First-principles data

rearranged form of bare monoclinic ZrO2(001), after adsorbing 2.8 HCl per nm², reaction HCl(g) → HCl(surface, split or whole), 1.07 nm² cell | rev-vdW-DF2//r2SCAN+rVV10 (remark: not checked against measurements; a rebuilt layer, which a real surface needn't reach) | cumulative average reaction energy up to this coverage, starting from zero: -1.91 eV | avg. reaction energy, initial coverage 0.9 nm⁻², final coverage as stated: -1.58 eV
zirconium disilicide (ZrSi₂) (space group Cmcm), Fᵢ, P_F₂ = 1 bar, solid solution only, compounds not considered | RPBE on rescaled r2SCAN geometries (remark: not checked against measurements; beyond the dilute limit, so only a formal value) | log₁₀ c_eq (dissolved F atoms per host atom, T = 100 °C): -1.0
a-InGaZnO (In:Ga:Zn = 5:1:6), O atom (bonded to 2 In and 2 Zn at 2.06 to 2.17 Å), pristine structure from quench run 6 | r2SCAN with semicore states (remark: such values missed their lab check; a learned potential made the glass) | ¹⁷O quadrupolar coupling constant C_Q: -1.94 MHz
a-InGaZnO (In:Ga:Zn = 3:1:1), O atom (neighbours Ga at 1.82 Å (which has 5 O), Ga at 1.85 Å (4 O), In at 2.47 Å (6 O); 2.35 Å from the defect) at an O vacancy with one H 2.8 Å away (charge -1; as H on metal; the missing O was bonded to 3 In; the metals nearest to the vacant site are In at 1.6 Å, In at 1.8 Å, In at 2.3 Å, In at 3.2 Å and Ga at 3.6 Å) | HSE06 ΔSCF on r2SCAN geometries (remark: not checked against measurements; a learned potential made the glass; it may ionize in a larger cell; metals trap two of the electrons, and in HSE06 such forms are almost never as stable as charge +1; without the cell's charged background, about 0.2 eV higher per unit of positive charge) | O 1s core-level binding energy shift relative to the O average in the defect-free film: -0.15 eV